We ran scalar-relativistic Hartree-Fock on an isolated Na⁰–Sb⁰ atom pair (collision treated classically, repulsive wall only, lowest state found, as a function of relative translational energy) (remark: not checked against measurements) and found that its transport cross-section σ_tr at E = 100 eV is 3.68 Å², its transport cross-section σ_tr at E = 300 eV is 2.22 Å², its transport cross-section σ_tr at E = 1000 eV is 1.08 Å² and its transport cross-section σ_tr at E = 3000 eV is 0.509 Å².